Calculations on an O atom (bonded to 2 In and 2 Zn; 3.84 Å from the defect) at interstitial H (charge +1; as a hydroxyl; nearest metals In at 2.6 Å, In at 2.6 Å, In at 2.9 Å, Ga at 3.1 Å and In at 3.1 Å) in InGaZnO4 in a low-density amorphous state at 5.24 g/cm³ with LAK on r2SCAN geometries (remark: such values missed their lab check; a learned potential made the glass; the sign means little, as η is near 1) yield a ¹⁷O C_Q of 1.46 MHz.
Calculations on an O atom (bonded to 2 In and 1 Ga at 1.87 to 2.21 Å) in amorphous In-Ga-Zn-O (In:Ga:Zn = 5:1:6) (pristine, quenched model 1) with LAK on r2SCAN geometries (remark: such values missed their lab check; a learned potential made the glass; the sign means little, as η is near 1) yield a ¹⁷O C_Q of -2.08 MHz.
With r2SCAN, we obtain for an O atom (bonded to 2 In and 1 Ga; 3.00 Å from the defect) at interstitial H (charge +1; as a hydroxyl; nearest metals Zn at 2.5 Å, In at 2.6 Å, In at 2.9 Å, In at 3.1 Å and Ga at 3.2 Å) in amorphous In-Ga-Zn-O (In:Ga:Zn = 4:2:3) (remark: such values missed their lab check; a learned potential made the glass) a ¹⁷O C_Q of 3.99 MHz and a ηQ of 0.35.